Calculated properties

Task: estimate the r2SCAN result for CuLaRaTlO$_5$ [P2$_1$].
Answer: formation energy -2.03 eV/atom

Task: estimate the r2SCAN result for RbLiBeF4 [P3].
Answer: calculated least direct gap 7.83 eV

Q: What does a test of r2SCAN's magnetic order (no splitting calculated) give for Ca2Cu(AsO4)2·2H2O [P21/c]?
A: The mean altermagnetic splitting in HSE06 is 0.000 eV.

Task: estimate the HSE06 result for normal spinel magnesium orthotitanate.
Answer: energy above competing phases -1 meV/atom

Q: What does r2SCAN+rVV10 give for thorium nitride iodide (ThNI) [P4/nmm]?
A: The exfoliation energy is 17.2 meV/Å².

Q: What does r2SCAN+U give for CrCs$_2$F$_4$ [Immm]?
A: The calculated least direct gap is 2.05 eV.

Q: What does r2SCAN give for IrNaRbO$_4$ [P-1]?
A: The volume is 16.1 Å³/atom.

Q: What does r2SCAN+rVV10 give for manganese telluride (MnTe) [P-3m1]?
A: The formation energy is -0.54 eV/atom.
Measurements on MnTe (P63/mmc) find a formation enthalpy of -26.6 kcal/mol (298 K, calorimetry).

Task: estimate the r2SCAN result for NaTaWO6 [Ima2].
Answer: shear modulus 59.4 GPa and Young's modulus 148 GPa

Q: What does PBE give for Rh$_9$Ti$_7$ [Pm-3m]?
A: The formation energy is -0.67 eV/atom.

Task: estimate the r2SCAN result for PdHgCs$_2$F$_6$ [Fm-3m].
Answer: largest atomic moment 1.34 μB, magnetisation 0.00 T and lead of parallel spins over the best other order -56 meV per magnetic atom

Task: estimate the PBE result for Os$_4$ReTa$_5$ [R-3m] (nonmagnetic calculation).
Answer: volume 16.2 Å³/atom